Calculated properties

We ran PBE on In2Al2N3As [Cm] (+2.4% uniaxial strain along [010], other dimensions held) and found that its computed band gap is 0.0 eV. When AlGa2SbAs2 [P3m1] is calculated with PET-OMAD-S (machine-learned potential), the shear modulus (Hill average) is 32.93 GPa, the Young's modulus (Hill average) is 83.07 GPa, the elastic constant C11 is 107.3 GPa, the elastic constant C12 is 35.92 GPa, the elastic constant C13 is 29.16 GPa and the elastic constant C33 is 118.8 GPa.